Relaxed structures from a DFT study of interstitial H near the interface of Al2O3 on In0.5Ga0.5As(110)

They can include metastable forms and reference structures, such as a clean host or a free molecule. Learned potentials proposed many of the starting structures, and made any amorphous part.

A periodic cell (Al60As54Ga30H5In24O90, net moment 1 μB), relaxed in r2SCAN:
263
Lattice="11.849 0 0 0 12.4576 0 0.4713 -0.3127 30.4117" pbc="T T T"
As 1.6 4.166 0.174
As 1.624 8.258 0.195
As 7.328 8.398 0.161
As 1.538 12.4 0.3
As 7.738 4.37 0.384
Ga 3.073 6.212 0.492
Ga 9.159 2.232 0.628
Ga 8.87 6.595 0.617
As 7.819 0.011 0.709
Ga 8.902 10.164 0.679
Ga 2.601 2.067 0.801
Ga 2.72 10.322 0.842
H 8.718 0.12 1.929
In 0.201 4.198 2.41
In 0.243 8.286 2.437
In 6.38 4.689 2.546
As 10.4 6.273 2.546
In 6.036 8.328 2.454
In 0.097 12.429 2.503
H 4.856 3.262 2.599
As 4.356 6.283 2.631
As 10.407 10.302 2.622
As 4.395 10.37 2.631
In 6.018 12.403 2.606
As 4.212 1.877 2.65
As 10.468 2.127 2.724
As 1.687 4.179 4.615
As 1.709 8.285 4.63
As 7.614 8.297 4.587
As 1.649 -0.046 4.655
As 7.622 0.003 4.688
Ga 9.041 2.058 4.719
As 7.697 4.165 4.708
Ga 3.092 6.226 4.734
Ga 9.058 6.271 4.66
Ga 3.052 10.364 4.719
Ga 8.991 10.362 4.654
Ga 2.951 2.054 4.799
In 11.93 -0.023 6.747
In 0.104 4.142 6.71
As 10.371 6.226 6.748
In 0.106 8.306 6.701
In 6.056 8.289 6.704
As 4.45 10.363 6.741
As 10.335 10.364 6.726
In 6.036 -0.01 6.778
As 4.426 2.064 6.781
As 10.357 2.066 6.805
In 6.025 4.147 6.754
As 4.446 6.224 6.774
As 1.703 -0.022 8.805
As 1.687 4.135 8.807
As 7.632 4.123 8.833
Ga 3.051 6.211 8.812
Ga 8.998 6.203 8.824
As 1.692 8.29 8.786
As 7.642 8.277 8.793
Ga 3.068 10.358 8.79
Ga 8.989 10.364 8.797
As 7.63 -0.015 8.853
Ga 3.054 2.066 8.855
Ga 9.001 2.055 8.869
As 4.443 6.186 10.84
As 4.468 10.342 10.809
In 6.022 -0.014 10.929
In 11.96 -0.027 10.891
As 4.423 2.048 10.925
As 10.352 2.047 10.939
In 6.037 4.113 10.921
In 11.964 4.11 10.914
As 10.365 6.189 10.901
In 6.039 8.253 10.867
In 11.954 8.281 10.879
As 10.345 10.356 10.851
As 1.752 -0.076 12.941
Ga 3.096 6.183 12.89
As 1.744 8.268 12.922
Ga 3.146 10.33 12.872
Ga 8.901 10.366 12.859
As 7.575 -0.002 13.029
Ga 3.102 2.017 13.033
Ga 8.966 2.042 13.005
As 1.754 4.101 12.969
As 7.595 4.122 13.036
Ga 8.986 6.181 12.972
As 7.606 8.241 12.962
In 11.842 -0.113 14.873
As 10.253 10.293 14.862
As 4.566 10.392 14.878
As 10.445 2.046 14.997
As 4.369 6.167 14.991
As 10.429 6.172 15.001
In 5.992 8.217 15.047
In 11.934 8.331 14.958
In 12.031 4.098 15.054
As 4.446 2.002 15.165
In 5.994 4.092 15.153
In 6.22 -0.005 15.322
Ga 2.603 6.455 16.695
Ga 3.018 10.318 16.743
As 1.599 -0.091 16.923
Ga 8.908 10.261 16.927
Ga 2.793 2.026 17.021
As 7.92 3.823 16.995
Ga 9.016 6.014 17.009
As 7.57 8.053 17.162
As 1.38 8.49 17.16
Ga 9.599 1.747 17.321
As 1.497 4.256 17.326
As 7.802 -0.024 17.447
H 3.99 10.45 17.985
H 7.173 3.987 18.304
O 3.584 6.618 18.326
O 10.328 9.969 18.274
O 10.819 2.797 18.452
O 9.979 5.521 18.85
O 3.402 1.425 18.89
O 10.468 0.464 19.023
O 4.979 4.038 19.123
Al 11.345 4.416 19.089
Al 10.983 11.321 19.194
Al 2.105 0.116 19.283
Al 3.788 5.255 19.395
Al 3.865 7.817 19.58
Al 7.04 8.414 19.604
O 5.163 8.998 19.563
Al 9.743 9.074 19.71
O 8.051 9.843 19.672
O 0.79 11.156 19.722
O 8.765 7.633 19.864
Al 11.171 1.798 19.961
Al 4.028 2.653 19.985
O 6.27 11.532 20.052
O 2.776 4.05 20.227
Al 9.001 6 20.245
O 3.197 11.255 20.245
O 1.108 1.335 20.266
O 2.3 8.338 20.348
Al 4.855 10.585 20.312
O 5.94 2.265 20.388
Al 6.248 3.981 20.374
O 0.711 5.672 20.404
O 7.349 5.357 20.526
O 4.522 6.466 20.52
Al 1.883 10.081 20.528
Al 6.32 0.643 20.739
O 10.945 3.579 20.735
O 11.287 8.512 20.653
O 10.072 10.718 20.752
Al 8.101 11.166 20.754
Al 0.788 7.365 20.889
O 8.05 0.492 21.097
O 6.696 7.912 21.375
Al 1.659 4.58 21.489
Al 5.944 6.282 21.595
O 10.669 1.159 21.683
O 3.554 2.11 21.669
Al 1.863 1.752 21.794
O 5.448 4.456 21.901
O 9.824 5.902 21.865
Al 11.176 9.921 21.966
O 5.255 0.38 22.065
O 1.185 9.935 22.143
O 4.98 10.152 22.083
Al 9.01 1.373 22.227
Al 10.205 4.168 22.238
O 7.762 10.446 22.381
O 1.139 3.166 22.517
Al 6.455 9.221 22.529
O 8.74 3.108 22.595
O 2.628 5.403 22.708
O 0.57 7.047 22.701
O 1.416 0.464 22.954
Al 4.83 1.935 22.992
Al 10.629 7.12 22.994
Al 11.467 0.388 23.058
O 5.205 6.551 23.164
O 10.415 8.847 23.167
Al 4.765 11.572 23.221
Al 4.33 4.986 23.329
O 11.033 11.208 23.294
O 8.934 0.402 23.708
O 11.13 4.355 23.713
Al 1.973 9.623 23.698
O 2.897 8.138 23.808
O 6.452 1.925 23.89
Al 1.966 6.58 23.905
Al 7.959 11.346 23.935
O 4.277 3.377 24.042
O 4.093 0.694 24.143
Al 7.592 3.264 24.103
O 3.222 10.846 24.11
O 6.133 8.706 24.163
O 6.262 11.648 24.181
Al 0.463 2.959 24.295
O 11.177 1.523 24.369
Al 4.531 7.608 24.389
Al 2.353 0.54 24.475
O 6.914 4.722 24.627
O 10.128 6.678 24.616
Al 10.716 10.002 24.593
O 2.062 2.21 24.948
O 3.603 5.985 24.903
O 0.692 9.629 24.883
O 8.87 10.238 24.945
Al 9.489 1.245 25.234
Al 6.003 0.617 25.286
O 8.821 2.894 25.338
Al 11.234 5.303 25.257
O 0.914 6.357 25.379
Al 3.693 2.757 25.579
O 12.085 3.809 25.848
Al 6.56 8.473 25.876
Al 3.348 10.987 25.944
O 2.097 -0.225 26.024
O 7.72 0.448 25.971
O 7.527 6.977 26.047
Al 9.276 6.994 26.149
O 4.84 8.108 26.112
O 5.007 1.767 26.34
Al 6.853 5.28 26.26
O 4.948 11.451 26.297
O 10.785 10.274 26.379
Al 3.79 5.567 26.635
O 2.987 3.954 26.736
O 2.558 9.633 26.745
Al 0.692 9.867 26.73
O 10.213 5.625 26.762
Al 8.972 10.061 26.77
O 10.068 1.397 26.885
O 7.131 9.782 26.902
O 5.381 5.371 27.074
Al 1.196 6.764 27.128
Al 8.996 3.021 27.151
Al 1.312 3.623 27.24
O 9.448 8.334 27.271
O 2.913 6.917 27.436
O 7.751 4.298 27.454
Al 3.758 8.519 27.491
O 12.162 8.22 27.561
Al 7.946 0.328 27.747
Al 5.769 10.711 27.684
Al 1.769 0.269 27.805
O 0.955 1.934 27.791
O 0.748 5.231 27.947
O 0.616 11.312 27.896
O 9.078 11.422 27.941
Al 4.963 1.186 28.094
O 6.292 -0.145 28.297
O 3.397 0.519 28.276
Al 11.093 1.791 28.267
O 8.024 1.996 28.282
O 10.418 3.471 28.301
Al 10.861 5.172 28.354
O 4.74 9.554 28.456
Al 10.674 8.222 28.596
Al 10.798 11.375 28.643
Al 6.923 3.341 28.818
O 5.417 2.566 29.018
O 10.509 6.585 29.344
O 10.904 0.498 29.371
O 10.592 9.768 29.459
H 4.645 5.886 29.789

A periodic cell (Al60As54Ga30H5In24O90, net moment 1 μB), relaxed in r2SCAN:
263
Lattice="11.849 0 0 0 12.4576 0 0.4713 -0.3127 30.4117" pbc="T T T"
As 1.549 3.923 0.218
As 1.623 8.418 0.214
As 7.333 8.414 0.182
As 1.588 -0.001 0.344
As 7.629 4.373 0.434
Ga 9.12 2.31 0.646
Ga 8.823 6.562 0.63
Ga 3.408 6.855 0.616
As 7.832 0.041 0.728
H 2.591 4.933 0.75
Ga 8.91 10.193 0.667
Ga 2.744 10.433 0.943
Ga 2.772 1.984 0.993
H 8.717 0.128 1.955
In 0.101 0.015 2.526
In 0.163 4.175 2.494
In 6.056 4.279 2.52
As 10.401 6.283 2.528
In 0.229 8.314 2.481
In 6.141 8.375 2.521
In 5.983 0.028 2.609
As 10.413 10.339 2.617
As 10.419 2.134 2.748
As 4.487 2.165 2.679
As 4.466 6.346 2.723
As 4.446 10.391 2.669
As 1.702 0.044 4.641
As 1.723 4.223 4.624
As 7.637 4.193 4.631
Ga 9.036 6.256 4.636
As 7.67 8.336 4.641
As 7.619 0.026 4.683
Ga 3.07 2.128 4.735
Ga 3.07 6.307 4.745
As 1.705 8.356 4.653
Ga 3.067 10.432 4.728
Ga 9.018 10.416 4.671
Ga 8.994 2.106 4.75
In 0.121 0.037 6.731
In 0.119 4.171 6.71
In 6.059 4.177 6.735
As 10.365 6.239 6.727
In 6.055 8.318 6.719
In 11.938 8.331 6.715
As 10.368 10.421 6.733
In 6.051 0.023 6.779
As 4.45 2.103 6.785
As 10.365 2.102 6.801
As 4.455 6.247 6.769
As 4.459 10.399 6.751
As 1.716 0.009 8.807
As 1.7 4.161 8.807
As 7.643 4.155 8.83
Ga 3.062 6.237 8.808
Ga 9.011 6.229 8.817
As 1.697 8.313 8.786
As 7.661 8.31 8.792
Ga 3.071 10.383 8.791
Ga 9.004 10.403 8.796
As 7.643 0.018 8.856
Ga 3.07 2.093 8.851
Ga 9.014 2.088 8.868
As 4.453 6.21 10.837
As 4.476 10.362 10.808
In 6.031 0.007 10.928
In 11.968 -0.003 10.889
As 4.434 2.071 10.925
As 10.362 2.071 10.938
In 6.046 4.136 10.915
In 11.974 4.132 10.911
As 10.375 6.211 10.898
In 6.053 8.276 10.864
In 11.964 8.303 10.882
As 10.356 10.379 10.854
As 1.759 -0.06 12.939
Ga 3.104 6.201 12.886
As 1.752 8.285 12.924
Ga 3.154 10.347 12.87
Ga 8.909 10.382 12.861
As 7.583 0.014 13.03
Ga 3.11 2.031 13.031
Ga 8.973 2.058 12.997
As 1.763 4.118 12.966
As 7.602 4.139 13.031
Ga 8.996 6.198 12.969
As 7.615 8.256 12.962
In 11.846 -0.105 14.869
As 10.258 10.302 14.867
As 4.576 10.403 14.875
As 10.451 2.056 14.987
In 12.038 4.107 15.049
As 4.373 6.177 14.989
As 10.44 6.185 15
In 5.997 8.225 15.043
In 11.946 8.345 14.963
In 5.994 4.1 15.141
As 4.449 2.008 15.165
In 6.229 0.004 15.322
Ga 2.606 6.454 16.693
Ga 3.036 10.327 16.744
As 1.6 -0.095 16.921
Ga 8.911 10.262 16.931
Ga 2.794 2.02 17.021
As 7.918 3.833 16.985
Ga 9.021 6.019 17.002
As 7.572 8.056 17.159
As 1.398 8.498 17.165
Ga 9.586 1.765 17.299
As 1.498 4.252 17.326
As 7.807 -0.018 17.452
H 4.012 10.476 17.983
H 7.173 3.988 18.296
O 3.585 6.603 18.326
O 10.327 9.954 18.281
O 10.816 2.781 18.445
O 9.979 5.511 18.846
O 3.4 1.409 18.89
O 10.462 0.444 19.035
O 4.979 4.019 19.123
Al 11.341 4.399 19.083
Al 10.98 11.306 19.203
Al 2.101 0.1 19.281
Al 3.786 5.236 19.39
Al 3.86 7.799 19.583
Al 7.036 8.4 19.601
O 5.156 8.98 19.562
Al 9.739 9.057 19.714
O 8.049 9.828 19.677
O 0.789 11.139 19.725
O 8.759 7.617 19.86
Al 11.163 1.781 19.957
Al 4.026 2.635 19.985
O 6.268 11.512 20.052
O 2.776 4.033 20.226
Al 8.998 5.984 20.239
O 3.193 11.238 20.248
O 1.102 1.32 20.262
Al 4.85 10.568 20.309
O 5.937 2.246 20.39
Al 6.247 3.962 20.374
O 0.709 5.654 20.407
O 2.295 8.319 20.354
O 7.346 5.339 20.524
O 4.517 6.446 20.52
Al 1.88 10.064 20.533
Al 6.316 0.623 20.739
O 10.933 3.562 20.729
O 11.278 8.49 20.663
O 10.07 10.698 20.762
Al 8.1 11.149 20.76
Al 0.785 7.347 20.894
O 8.044 0.474 21.102
O 6.691 7.895 21.373
Al 1.658 4.562 21.487
Al 5.94 6.264 21.592
O 10.664 1.146 21.686
O 3.55 2.09 21.667
Al 1.858 1.734 21.788
O 5.448 4.437 21.902
O 9.817 5.887 21.86
Al 11.171 9.902 21.976
O 5.248 0.358 22.063
O 1.179 9.914 22.148
O 4.977 10.132 22.082
Al 9.003 1.358 22.229
Al 10.194 4.151 22.23
O 7.761 10.426 22.387
O 1.136 3.148 22.513
Al 6.451 9.202 22.529
O 8.729 3.093 22.596
O 2.626 5.382 22.708
O 0.565 7.027 22.705
O 1.409 0.447 22.949
Al 4.824 1.912 22.99
Al 10.622 7.103 22.99
Al 11.461 0.37 23.056
O 5.202 6.531 23.162
O 10.412 8.83 23.18
Al 4.758 11.55 23.22
Al 4.33 4.963 23.328
O 11.034 11.19 23.305
O 8.93 0.384 23.709
O 11.123 4.334 23.702
Al 1.966 9.599 23.704
O 2.891 8.115 23.811
O 6.445 1.902 23.889
Al 1.962 6.556 23.906
Al 7.956 11.329 23.939
O 4.27 3.354 24.038
O 4.083 0.674 24.141
Al 7.581 3.243 24.107
O 3.214 10.825 24.11
O 6.13 8.684 24.162
O 6.257 11.628 24.179
Al 0.455 2.939 24.282
O 11.172 1.504 24.368
Al 4.527 7.585 24.384
Al 2.343 0.519 24.471
O 6.886 4.691 24.643
O 10.116 6.651 24.607
Al 10.718 9.988 24.608
O 2.052 2.19 24.95
O 3.601 5.96 24.903
O 0.684 9.599 24.893
O 8.877 10.228 24.953
Al 9.486 1.227 25.234
Al 11.224 5.28 25.246
Al 5.998 0.595 25.285
O 8.814 2.875 25.338
O 0.909 6.328 25.381
Al 3.689 2.73 25.573
O 12.071 3.786 25.836
Al 6.553 8.442 25.876
Al 3.339 10.971 25.945
O 2.079 -0.248 26.017
O 7.714 0.426 25.971
O 7.517 6.945 26.049
Al 9.266 6.964 26.14
O 4.836 8.069 26.108
O 5.002 1.743 26.337
Al 6.838 5.25 26.276
O 4.943 11.423 26.291
O 10.789 10.264 26.406
Al 3.786 5.543 26.632
O 2.981 3.929 26.73
O 2.561 9.6 26.732
Al 0.701 9.829 26.74
O 10.212 5.603 26.755
Al 8.96 10.037 26.772
O 10.064 1.376 26.884
O 7.125 9.753 26.896
O 5.37 5.353 27.101
Al 1.19 6.723 27.132
Al 8.99 2.993 27.154
Al 1.302 3.59 27.212
O 9.442 8.308 27.255
O 2.905 6.886 27.444
O 7.746 4.27 27.461
Al 3.757 8.49 27.482
O 12.159 8.18 27.571
Al 7.937 0.3 27.749
Al 5.763 10.684 27.679
Al 1.761 0.245 27.803
O 0.948 1.919 27.805
O 0.653 11.259 27.913
O 9.063 11.392 27.942
O 0.745 5.186 27.958
Al 4.953 1.159 28.092
O 6.283 -0.172 28.295
O 3.393 0.475 28.255
Al 11.077 1.76 28.283
O 8.023 1.965 28.286
O 10.41 3.447 28.301
Al 10.849 5.145 28.348
O 4.744 9.516 28.446
Al 10.654 8.187 28.59
Al 10.805 11.329 28.6
Al 6.925 3.306 28.83
O 5.409 2.54 29.014
O 10.936 0.433 29.342
O 10.489 6.554 29.341
O 10.592 9.737 29.445
H 4.744 6.12 29.804

A periodic cell (Al60As54Ga30H5In24O90, charge +1), relaxed in r2SCAN:
263
Lattice="11.849 0 0 0 12.4576 0 0.4713 -0.3127 30.4117" pbc="T T T"
As 1.615 4.143 0.03
As 1.663 8.102 0.137
As 7.386 8.247 0.177
As 1.541 12.157 0.29
As 7.864 4.144 0.422
Ga 3.19 6.124 0.423
Ga 9.096 1.897 0.641
Ga 8.939 6.458 0.668
Ga 8.963 10.016 0.728
Ga 2.87 10.119 0.678
As 7.763 12.266 0.784
H 3.767 2.032 1.621
H 8.593 12.287 2.054
In 0.286 4.059 2.318
In 0.328 8.167 2.419
In 6.228 4.184 2.513
As 10.497 6.144 2.538
In 6.1 8.162 2.468
In 0.184 12.304 2.531
As 10.526 1.99 2.608
As 4.467 6.107 2.554
As 4.435 10.2 2.561
As 10.484 10.18 2.634
In 5.945 12.282 2.722
As 4.673 2.072 2.857
As 1.729 4.078 4.551
As 7.732 4.068 4.642
Ga 3.168 6.109 4.648
Ga 9.104 6.144 4.636
As 1.78 8.171 4.603
As 7.675 8.18 4.581
As 1.773 12.35 4.618
Ga 9.055 1.971 4.653
Ga 9.051 10.24 4.669
Ga 3.107 10.254 4.668
As 7.678 12.332 4.69
Ga 3.071 2.014 4.762
As 10.408 1.973 6.718
In 0.148 4.058 6.664
In 6.104 4.061 6.727
As 4.492 6.12 6.717
As 10.414 6.137 6.722
In 0.165 8.203 6.678
In 6.096 8.191 6.69
As 4.502 10.277 6.696
As 10.416 10.279 6.712
In 0.159 12.361 6.7
As 4.484 1.992 6.78
In 6.083 12.367 6.783
As 1.748 -0.087 8.778
As 7.682 -0.082 8.841
Ga 3.096 2.003 8.842
Ga 9.047 1.99 8.812
As 1.724 4.067 8.767
As 7.685 4.061 8.813
Ga 3.099 6.137 8.769
Ga 9.047 6.141 8.808
As 1.744 8.219 8.76
As 7.686 8.214 8.771
Ga 3.112 10.292 8.754
Ga 9.042 10.297 8.778
As 4.479 6.138 10.808
In 6.073 8.208 10.846
As 4.502 10.299 10.782
As 10.384 10.307 10.838
In 6.057 -0.057 10.914
In 11.996 -0.074 10.865
As 4.456 2.004 10.912
As 10.39 2.002 10.892
In 6.074 4.066 10.898
In 12 4.066 10.883
As 10.403 6.146 10.886
In 11.997 8.234 10.856
Ga 3.172 10.307 12.85
Ga 8.927 10.338 12.843
As 1.774 -0.102 12.924
As 1.776 4.078 12.949
Ga 3.125 6.156 12.865
As 1.774 8.241 12.904
As 7.63 8.215 12.948
As 7.606 -0.026 13.013
Ga 3.124 1.992 13.018
Ga 8.997 2.018 12.97
As 7.623 4.097 13.015
Ga 9.012 6.158 12.957
In 11.859 -0.118 14.858
In 11.953 8.325 14.936
As 10.27 10.286 14.853
As 4.582 10.388 14.864
As 10.464 2.043 14.975
In 12.049 4.099 15.038
As 4.387 6.16 14.976
As 10.44 6.17 14.997
In 6.008 8.212 15.032
In 6.011 4.082 15.127
As 4.459 1.996 15.153
In 6.236 -0.01 15.302
Ga 2.618 6.475 16.679
Ga 3.033 10.335 16.733
As 1.61 -0.076 16.915
Ga 8.913 10.274 16.911
Ga 2.8 2.044 17.008
As 7.923 3.842 16.988
Ga 9.013 6.036 17.003
As 1.391 8.509 17.143
As 7.566 8.073 17.165
Ga 9.59 1.779 17.299
As 1.507 4.277 17.321
As 7.809 -0.011 17.434
H 3.999 10.473 17.982
H 7.169 3.983 18.297
O 3.579 6.654 18.326
O 10.314 9.992 18.282
O 10.811 2.827 18.447
O 3.393 1.454 18.895
O 9.966 5.551 18.856
O 10.457 0.496 19.029
O 4.959 4.076 19.131
Al 11.334 4.444 19.077
Al 10.962 11.352 19.193
Al 2.091 0.15 19.278
Al 3.763 5.29 19.394
Al 3.842 7.852 19.583
Al 7.019 8.445 19.61
O 5.143 9.03 19.584
Al 9.716 9.108 19.716
O 8.024 9.876 19.686
O 0.769 11.189 19.721
O 8.741 7.666 19.878
Al 11.164 1.83 19.954
Al 4.008 2.69 19.982
O 6.245 11.572 20.064
O 2.76 4.085 20.24
Al 8.983 6.032 20.246
O 1.098 1.363 20.276
Al 4.832 10.621 20.317
O 3.177 11.292 20.253
O 5.922 2.312 20.408
Al 6.224 4.029 20.382
O 0.698 5.715 20.415
O 2.277 8.377 20.358
O 7.326 5.4 20.538
O 4.493 6.5 20.532
Al 1.861 10.12 20.528
Al 6.308 0.688 20.736
O 10.949 3.612 20.734
O 11.257 8.548 20.671
O 10.043 10.756 20.759
Al 8.078 11.204 20.76
Al 0.766 7.406 20.893
O 8.037 0.533 21.092
O 6.673 7.956 21.393
Al 1.637 4.617 21.494
Al 5.917 6.329 21.608
O 10.661 1.197 21.688
O 3.541 2.142 21.672
Al 1.851 1.783 21.801
O 5.428 4.5 21.922
O 9.811 5.938 21.867
Al 11.145 9.964 21.969
O 5.272 0.436 22.09
O 1.154 9.989 22.147
O 4.947 10.206 22.105
Al 9.001 1.409 22.221
Al 10.205 4.207 22.231
O 7.716 10.504 22.4
O 1.133 3.198 22.533
Al 6.42 9.262 22.543
O 8.737 3.148 22.595
O 2.593 5.452 22.721
O 0.546 7.104 22.711
O 1.414 0.497 22.976
Al 4.817 2.003 22.98
Al 10.602 7.167 22.992
Al 11.466 0.427 23.054
O 5.171 6.607 23.178
O 10.391 8.896 23.185
Al 4.751 11.632 23.229
Al 4.294 5.044 23.329
O 10.997 11.258 23.299
O 8.891 0.451 23.714
O 11.117 4.392 23.718
Al 1.93 9.684 23.7
O 2.862 8.207 23.833
O 6.437 2.005 23.898
Al 1.933 6.639 23.91
O 4.252 3.436 24.049
Al 7.914 11.395 23.953
Al 7.6 3.332 24.091
O 3.168 10.928 24.138
O 4.095 0.758 24.153
O 6.095 8.758 24.185
O 6.212 11.69 24.245
Al 0.451 3 24.301
O 11.164 1.56 24.368
Al 4.497 7.666 24.41
Al 2.362 0.56 24.497
O 6.932 4.782 24.644
O 10.1 6.723 24.615
Al 10.676 10.055 24.596
O 3.567 6.051 24.912
O 0.677 9.733 24.914
O 2.04 2.231 24.968
O 8.817 10.285 24.968
Al 6.004 0.736 25.242
Al 9.492 1.293 25.214
O 8.814 2.937 25.339
Al 11.208 5.345 25.257
O 0.878 6.415 25.387
Al 3.656 2.812 25.572
O 12.07 3.849 25.86
Al 6.521 8.535 25.9
O 7.678 0.505 25.974
Al 3.304 10.974 25.958
O 2.155 -0.146 26.109
O 7.491 7.038 26.065
Al 9.243 7.045 26.143
O 4.784 8.222 26.143
O 4.97 1.806 26.344
Al 6.832 5.333 26.275
O 10.733 10.311 26.375
O 4.848 11.47 26.425
Al 3.753 5.622 26.636
O 2.965 4.001 26.741
O 10.159 5.655 26.752
O 2.482 9.703 26.848
Al 0.615 9.943 26.768
Al 8.946 10.104 26.793
O 10.052 1.408 26.872
O 7.095 9.831 26.953
Al 8.956 3.067 27.139
O 5.349 5.451 27.058
Al 1.158 6.833 27.133
Al 1.293 3.693 27.266
O 9.413 8.374 27.287
O 2.876 6.966 27.437
O 7.71 4.33 27.479
O 12.119 8.285 27.578
Al 3.705 8.568 27.553
Al 7.899 0.357 27.73
Al 1.732 0.346 27.809
O 0.908 1.98 27.803
Al 5.729 10.728 27.751
O 0.706 5.296 27.935
O 0.469 11.492 27.908
O 9.046 11.477 27.981
Al 4.991 1.26 28.073
Al 11.05 1.861 28.223
O 6.252 -0.102 28.331
O 8.018 2.009 28.27
O 10.38 3.512 28.294
Al 10.824 5.218 28.337
O 3.31 0.887 28.465
Al 10.633 8.256 28.613
O 4.691 9.583 28.564
Al 10.705 11.487 28.771
Al 6.958 3.357 28.87
O 5.433 2.607 29.042
O 10.504 6.611 29.348
O 10.699 0.714 29.493
O 10.585 9.819 29.474
H 4.741 5.79 29.703
Ga 2.925 1.581 30.362
